First-principles data

## MoTe(527̄0) surface (P6₃/m, hexagonal)
LDA results
work function: 5.03 eV

## B₅CN₄(011) surface (Pmma, orthorhombic)
PBEsol results
work function: 5.13 eV

## GaSc₂Si₂(310) surface (P4/mbm, tetragonal)
r²SCAN results
work function: 3.86 eV

## Au₂PtZr(010) surface (Pmmn, orthorhombic)
r²SCAN results
work function: 4.77 eV

## Cu₃N₁₂Zr₈(0001) surface (R3̄m, rhombohedral)
r²SCAN results
work function: 5.36 eV

## Nb₃Re(211) surface (Fm3̄m, cubic)
r²SCAN results
work function: 3.83 eV

## C₃N₃Ta₅(001) surface (Cmcm, orthorhombic)
r²SCAN results
work function: 3.84 eV

## Hf₂N₄Zr₃(101̄3) surface (P3̄m1, trigonal)
r²SCAN results
work function: 2.83 eV

## CaBe2Ge2-type Ir₂Si₂Tb(100) surface
r²SCAN results
work function: 4.32 eV

## CsPt4Si4 (I4/m), (100) surface
r²SCAN results
work function: 2.84 eV

## ThTiN2 (Pmmn), (102) surface
r²SCAN results
work function: 2.92 eV

## Al₂B₄C₅Ti₅W₄(101̄0) surface (P6₃/mmc, hexagonal)
r²SCAN results
work function: 4.01 eV